Calculated properties

Compound & Space group & Case & Functional & Remark & Result \\
\hline
Y2Sc2InN5 & I4/mmm & (110) surface, 4.7 Å film & r2SCAN+rVV10 & doubtful: it includes the strain energy of another functional's geometry & surface energy 1.26 J/m² \\
Co$_2$TiSnO$_6$ (cobalt titanium tin oxide) & R3 & - & MACE-MPA-0 (machine-learned potential) & - & volume 11.3 Å³ per atom \\
Li-Cu compound LiCu$_3$ & I4/mmm & V$_\text{Li}^{0}$ center, 32 atoms per supercell & PBEsol & doubtful & density of states within about 0.4 eV of the Fermi level 0.316 states/eV per atom \\
In₄TeSeS₂ & #156 & neutral selenium-site vacancy, 32-site supercell & PBE+D3(BJ) & - & mean outward shift of the defect site's first shell of neighbours -0.258 Å; largest shift of a host atom 0.262 Å \\